Simulation summary

compound  symmetry  system  theory  remark  energy of formation [eV per atom]  expt.
tetragonal Mo2IrCo  I4/mmm, No. 139  -  N12  -  -0.2  -
hexagonal YRu3Ni2  P6/mmm, No. 191  -  PBEsol  -  -0.1  -
tetragonal Al2SSe2  I4_1md, No. 109  -  PBEsol+D3(BJ)  doubtful: it includes the strain energy of another functional's geometry  -0.8  -
trigonal Ca6Sn2O  P-3m1, No. 164  -  optB86b-vdW  doubtful: it includes the strain energy of another functional's geometry  -1.2  -
orthorhombic LaCuInGa2  Imm2, No. 44  -  optPBE-vdW  doubtful: it includes the strain energy of another functional's geometry  -0.5  -
L12 TiAl3  Pm-3m  -  RPA@r²SCAN  -  -0.4  TiAl3 (I4/mmm): formation enthalpy -145.2 kJ/mol (from fcc Al and alpha-Ti)
tetragonal HfZrNi2Au2Si4  P-4m2, No. 115  2 + 2 superlattice  PBEsol  -  -0.6  -
AgAuGeO2  C2/c  -  SevenNet-l3i5 (machine-learned potential)  -  -0.5  -
cubic AuZn2  Fm-3m, No. 225  -  LDA  doubtful: it includes the strain energy of another functional's geometry  0.1  -
La2Rh2Pd2BiSbAs2  P4mm  1 + 1 superlattice  vdW-DF-C09  doubtful: it includes the strain energy of another functional's geometry  -0.8  -
trigonal niobium hemicarbide  P-3m1, No. 164  -  optB88-vdW  doubtful: it includes the strain energy of another functional's geometry  -0.5  Nb2C (β): formation enthalpy -195 kJ/mol (298.15 K)
tetragonal PbZr3  I4/mmm, No. 139  -  PBEsol  -  -0.2  -
monoclinic Zn2Cd2S2SeTe  C2, No. 5  1 + 1 superlattice  HSE06  -  -0.7  -
tetragonal WMoRu2  P4/mmm, No. 123  -  r2SCAN  -  0.1  -
HgAsP  Pbcm  2 + 2 superlattice  PET-MAD-S 1.6 (machine-learned potential)  doubtful: it relaxed to a cell whose proportions differ from the given one's by over 8%  0.0  -
inverse Heusler Fe2CoSi  -  -  OFR2  doubtful: it includes the strain energy of another functional's geometry  -0.4  -
orthorhombic TaAl2  Pnma, No. 62  -  PBEsol  -  -0.3  -
tetragonal MgCdTeSe  P4/mmm, No. 123  1 + 1 superlattice  PBEsol  -  -0.6  -
Y6PdPtZn4  Pmmm  2 + 2 superlattice  r2SCAN  -  -0.7  -
tetragonal Ti4Ag  I4/mmm, No. 139  -  HSE06  -  0.0  -
MnFeCo2Ge2  Pmc21  1 + 1 superlattice  PBEsol  -  -0.2  -
tetragonal Ti4NiPt  P4/mmm, No. 123  1 + 1 superlattice  RPA@r²SCAN  -  -0.5  -
hexagonal molybdenum monophosphide  P6_3/mmc, No. 194  -  PBEsol  -  -0.7  -
Ti5Cr  P-62m  -  LDA  doubtful: it includes the strain energy of another functional's geometry  0.2  -